When the (11-20) Ni2PdCo3 surface [P-6m2] (6.3 Å film) is calculated with HSE06, the WF is 4.30 eV.
We ran r2SCAN on a (001) film of BiF2Cl (about 14 Å thick (on the ordered crystal's own axes)) and found that its electron affinity (EA) is 4.40 eV.